Simulation summary

Ba2Ca6Ir in Fm-3m by r²SCAN → plasma frequency ωp 2.32 eV, rms Fermi velocity ⟨v_F²⟩^(1/2) 3.24 ×10⁵ m/s, ρλ 32.4 ×10⁻¹⁶ Ω m², charge-current spin polarization Pj -45 %
KNa6Au4 in P-6m2 by r²SCAN → plasma frequency ωp 3.21 eV, rms Fermi velocity ⟨v_F²⟩^(1/2) 5.11 ×10⁵ m/s, ρλ 26.0 ×10⁻¹⁶ Ω m², ωp,min 3.08 eV, plasma frequency along the direction where it is highest 3.27 eV, figure of merit ρλ along the optimal transport axis 25.9 ×10⁻¹⁶ Ω m²
La3Ni2Rh6Pt in R-3m by r²SCAN → plasma frequency ωp 3.04 eV, rms Fermi velocity ⟨v_F²⟩^(1/2) 3.23 ×10⁵ m/s, ρλ 18.2 ×10⁻¹⁶ Ω m², ωp,min 2.66 eV, plasma frequency along the direction where it is highest 3.21 eV, figure of merit ρλ along the optimal transport axis 17.2 ×10⁻¹⁶ Ω m²
Ta4W3Mn in P4/mmm by r²SCAN → plasma frequency ωp 6.19 eV, rms Fermi velocity ⟨v_F²⟩^(1/2) 6.93 ×10⁵ m/s, ρλ 9.76 ×10⁻¹⁶ Ω m², ωp,min 4.94 eV, plasma frequency along the direction where it is highest 6.73 eV, figure of merit ρλ along the optimal transport axis 8.25 ×10⁻¹⁶ Ω m²
La2FePtN in P4/mmm by r²SCAN → plasma frequency ωp 3.22 eV, rms Fermi velocity ⟨v_F²⟩^(1/2) 3.92 ×10⁵ m/s, ρλ 20.1 ×10⁻¹⁶ Ω m², ωp,min 3.02 eV, plasma frequency along the direction where it is highest 3.32 eV, figure of merit ρλ along the optimal transport axis 18.6 ×10⁻¹⁶ Ω m²
ZrMnRuRh in F-43m by r²SCAN → plasma frequency ωp 3.98 eV, rms Fermi velocity ⟨v_F²⟩^(1/2) 3.29 ×10⁵ m/s, ρλ 14.3 ×10⁻¹⁶ Ω m², charge-current spin polarization Pj -32 %
CuAg14Ge in Amm2 by r²SCAN → plasma frequency ωp 6.13 eV, rms Fermi velocity ⟨v_F²⟩^(1/2) 9.10 ×10⁵ m/s, ρλ 13.0 ×10⁻¹⁶ Ω m², ωp,min 5.89 eV, plasma frequency along the direction where it is highest 6.35 eV, figure of merit ρλ along the optimal transport axis 12.4 ×10⁻¹⁶ Ω m²
Ta2Nb4Mo in P-1 by r²SCAN → plasma frequency ωp 6.59 eV, rms Fermi velocity ⟨v_F²⟩^(1/2) 5.03 ×10⁵ m/s, ρλ 6.37 ×10⁻¹⁶ Ω m², ωp,min 6.40 eV, plasma frequency along the direction where it is highest 6.75 eV, figure of merit ρλ along the optimal transport axis 6.05 ×10⁻¹⁶ Ω m²
ordered Ba0.5Ca0.5Zn2 in Immm by r²SCAN → plasma frequency ωp 4.46 eV, rms Fermi velocity ⟨v_F²⟩^(1/2) 5.52 ×10⁵ m/s, ρλ 15.3 ×10⁻¹⁶ Ω m², ωp,min 3.47 eV, plasma frequency along the direction where it is highest 5.32 eV, figure of merit ρλ along the optimal transport axis 11.6 ×10⁻¹⁶ Ω m²
ZrMnAl in Imma by r²SCAN → plasma frequency ωp 3.29 eV, rms Fermi velocity ⟨v_F²⟩^(1/2) 3.23 ×10⁵ m/s, ρλ 16.1 ×10⁻¹⁶ Ω m², ωp,min 2.86 eV, plasma frequency along the direction where it is highest 3.70 eV, figure of merit ρλ along the optimal transport axis 13.1 ×10⁻¹⁶ Ω m²
Y3Mg2Ru in Cmmm by r²SCAN → plasma frequency ωp 2.57 eV, rms Fermi velocity ⟨v_F²⟩^(1/2) 3.65 ×10⁵ m/s, ρλ 29.5 ×10⁻¹⁶ Ω m², ωp,min 2.35 eV, plasma frequency along the direction where it is highest 2.79 eV, figure of merit ρλ along the optimal transport axis 24.3 ×10⁻¹⁶ Ω m²
TiNiCu2 in F-43m by r²SCAN → plasma frequency ωp 4.85 eV, rms Fermi velocity ⟨v_F²⟩^(1/2) 3.79 ×10⁵ m/s, ρλ 8.21 ×10⁻¹⁶ Ω m²
Sc3Co2Ga4 in C2/m by r²SCAN → plasma frequency ωp 2.06 eV, rms Fermi velocity ⟨v_F²⟩^(1/2) 2.28 ×10⁵ m/s, ρλ 28.6 ×10⁻¹⁶ Ω m², ωp,min 1.48 eV, plasma frequency along the direction where it is highest 2.31 eV, figure of merit ρλ along the optimal transport axis 23.6 ×10⁻¹⁶ Ω m²
CrCoIrAl in F-43m by r²SCAN → plasma frequency ωp 2.28 eV, rms Fermi velocity ⟨v_F²⟩^(1/2) 2.83 ×10⁵ m/s, ρλ 28.7 ×10⁻¹⁶ Ω m², charge-current spin polarization Pj 100 %
SrRh in P6_3/mmc by r²SCAN → plasma frequency ωp 4.90 eV, rms Fermi velocity ⟨v_F²⟩^(1/2) 8.54 ×10⁵ m/s, ρλ 18.3 ×10⁻¹⁶ Ω m², ωp,min 1.58 eV, plasma frequency along the direction where it is highest 8.20 eV, figure of merit ρλ along the optimal transport axis 6.71 ×10⁻¹⁶ Ω m²
TiIrGe in P-62c by r²SCAN → plasma frequency ωp 1.59 eV, rms Fermi velocity ⟨v_F²⟩^(1/2) 1.83 ×10⁵ m/s, ρλ 38.3 ×10⁻¹⁶ Ω m², ωp,min 1.33 eV, plasma frequency along the direction where it is highest 2.03 eV, figure of merit ρλ along the optimal transport axis 26.0 ×10⁻¹⁶ Ω m²